r²SCAN run on amorphous-phase InGaZnO4, Ga atom (neighbours O at 1.84, 1.85, 1.88 and 1.89 Å; nearest metal Ga at 3.06 Å; 2.32 Å from the defect) at interstitial H (charge 0; as H on metal; nearest metals Zn at 2.0 Å, Ga at 2.3 Å, Ga at 2.5 Å, Zn at 2.6 Å and Zn at 2.7 Å) (remark: a learned potential made the glass; the structure isn't a minimum in HSE06; this method's Ga and In couplings were 30 to 70% too small in two measured radicals; the isotropic part lacks core polarization; this form is never the stable one in HSE06) finished: isotropic hyperfine coupling a_iso of gallium-69 = -64.3 MHz, ⁶⁹Ga principal HFCC (smallest in magnitude) = -62.8 MHz, ⁶⁹Ga hyperfine tensor eigenvalue of second-largest magnitude = -64.4 MHz, principal ⁶⁹Ga HFCC (largest in magnitude) = -65.7 MHz
r²SCAN run on amorphous Ga-Zn oxide (Ga:Zn = 5:1), Ga atom (neighbours O at 1.86, 1.88, 1.89 and 1.90 Å; nearest metal Ga at 2.95 Å; 4.06 Å from the defect) at an O vacancy (charge +1; the missing O was bonded to 3 Ga; nearest metals Ga at 1.9 Å, Ga at 2.1 Å, Ga at 2.2 Å, Zn at 2.9 Å and Ga at 3.0 Å) (remark: not checked against measurements; a learned potential made the glass; it may ionize in a larger cell; this method's Ga and In couplings were 30 to 70% too small in two measured radicals; the isotropic part lacks core polarization; this form is never the stable one in HSE06) finished: isotropic hyperfine coupling a_iso of gallium-69 = 147 MHz, ⁶⁹Ga principal HFCC (smallest in magnitude) = 144 MHz, ⁶⁹Ga hyperfine tensor eigenvalue of second-largest magnitude = 144 MHz, principal ⁶⁹Ga HFCC (largest in magnitude) = 152 MHz
HSE06 on r2SCAN geometries run on amorphous In-Ga-O with In:Ga = 1:5, Ga atom (neighbours O at 1.82, 1.85, 1.86 and 1.89 Å; nearest metal Ga at 3.09 Å; 4.36 Å from the defect) at an O vacancy (charge +1; the missing O was bonded to 3 Ga; nearest metals Ga at 1.8 Å, Ga at 2.2 Å, Ga at 2.2 Å, Ga at 2.7 Å and Ga at 3.4 Å) (remark: not checked against measurements; a learned potential made the glass; this method's Ga and In couplings were 30 to 70% too small in two measured radicals; the isotropic part lacks core polarization; this form is never the stable one in HSE06) finished: isotropic hyperfine coupling a_iso of gallium-69 = 92.0 MHz, ⁶⁹Ga principal HFCC (smallest in magnitude) = 88.0 MHz, ⁶⁹Ga hyperfine tensor eigenvalue of second-largest magnitude = 89.0 MHz, principal ⁶⁹Ga HFCC (largest in magnitude) = 98.0 MHz
HSE06 on r2SCAN geometries run on a-In–Ga–Zn–O with cation ratio In:Ga:Zn = 1:4:1, Ga atom (neighbours O at 1.83, 1.86 and 1.96 Å; H at 2.20 Å; nearest metal Ga at 3.01 Å; 1.87 Å from the defect) with the most spin in its sphere at an O vacancy holding two H (charge +1; as H2; the missing O was bonded to 3 Ga; nearest metals Ga at 1.9 Å, Ga at 2.4 Å, Ga at 2.8 Å, Ga at 3.0 Å and Ga at 3.2 Å) (remark: not checked against measurements; a learned potential made the glass; this method's Ga and In couplings were 30 to 70% too small in two measured radicals; the isotropic part lacks core polarization; this form is never the stable one in HSE06) finished: isotropic hyperfine coupling a_iso of gallium-69 = 3538 MHz, ⁶⁹Ga principal HFCC (smallest in magnitude) = 3453 MHz, ⁶⁹Ga hyperfine tensor eigenvalue of second-largest magnitude = 3454 MHz, principal ⁶⁹Ga HFCC (largest in magnitude) = 3706 MHz